DFT results

Formula	Symmetry	Method	Cell parameter a [Å]	Unit-cell edge length c [Å]
BaZn2AlGe	I4mm	DFT-r2SCAN	4.498	10.87